Relaxed structures from a DFT study of Al(C2H5)3 adsorbed on Al-terminated RuAl(100) precovered with 1.9 PF3 per nm²

They can include metastable forms and reference structures, such as a clean host or a free molecule. Learned potentials proposed many of the starting structures, and made any amorphous part.

A slab (Al48F6P2Ru36), relaxed in rev-vdW-DF2 with the first 48 atoms held:
92
Lattice="10.7907 0 0 -4.1503 9.9606 0 0 0 30" pbc="T T F"
Al 0 0 6
Al 4.15 0.83 6
Al 8.3 1.66 6
Al 1.66 2.49 6
Al 5.81 3.32 6
Al -0.83 4.15 6
Al 3.32 4.98 6
Al 7.471 5.81 6
Al 0.83 6.64 6
Al 4.98 7.471 6
Al -1.66 8.3 6
Al 2.49 9.131 6
Ru 2.075 0.415 7.496
Ru 6.225 1.245 7.496
Ru -0.415 2.075 7.496
Ru 3.735 2.905 7.496
Ru 7.886 3.735 7.496
Ru 1.245 4.565 7.496
Ru 5.395 5.395 7.496
Ru -1.245 6.225 7.496
Ru 2.905 7.056 7.496
Ru 7.055 7.886 7.496
Ru 0.415 8.716 7.496
Ru 4.565 9.546 7.496
Al 0 0 8.993
Al 4.15 0.83 8.993
Al 8.3 1.66 8.993
Al 1.66 2.49 8.993
Al 5.81 3.32 8.993
Al -0.83 4.15 8.993
Al 3.32 4.98 8.993
Al 7.471 5.81 8.993
Al 0.83 6.64 8.993
Al 4.98 7.471 8.993
Al -1.66 8.3 8.993
Al 2.49 9.131 8.993
Ru 2.075 0.415 10.489
Ru 6.225 1.245 10.489
Ru -0.415 2.075 10.489
Ru 3.735 2.905 10.489
Ru 7.886 3.735 10.489
Ru 1.245 4.565 10.489
Ru 5.395 5.395 10.489
Ru -1.245 6.225 10.489
Ru 2.905 7.056 10.489
Ru 7.055 7.886 10.489
Ru 0.415 8.716 10.489
Ru 4.565 9.546 10.489
Al 4.158 0.814 11.981
Al 8.286 1.656 11.963
Al 1.652 2.505 11.974
Al 5.82 3.332 11.985
Al -0.813 4.149 11.974
Al 3.336 5.01 12.006
Al 7.453 5.811 11.981
Al 0.851 6.666 12.006
Al 4.952 7.449 12.001
Al -1.653 8.314 11.985
Al 2.481 9.097 12.001
Al 6.642 9.946 11.963
Ru 2.092 0.437 13.501
Ru 6.205 1.247 13.519
Ru -0.424 2.061 13.48
Ru 3.742 2.911 13.453
Ru 7.899 3.759 13.501
Ru 1.26 4.587 13.542
Ru -1.242 6.234 13.453
Ru 7.065 7.868 13.52
Ru 4.551 9.525 13.52
Ru 5.418 5.384 13.586
Ru 0.396 8.732 13.585
Ru 2.866 6.997 13.67
Al 0.011 0.002 14.754
Al 8.298 1.671 14.754
Al 1.595 2.479 14.843
Al -0.815 4.087 14.841
Al 5.002 7.452 14.822
Al 2.465 9.143 14.822
Al 4.123 0.938 14.94
Al 5.908 3.328 14.906
Al 7.581 5.826 14.94
Al -1.69 8.395 14.908
Al 3.353 4.845 14.98
Al 0.693 6.619 14.98
F 1.738 2.469 16.651
F 5.82 3.261 16.678
F -0.879 4.216 16.65
F -1.716 8.291 16.678
P 3.702 2.845 16.771
P -1.283 6.169 16.772
F 3.67 2.789 18.388
F -1.317 6.116 18.389
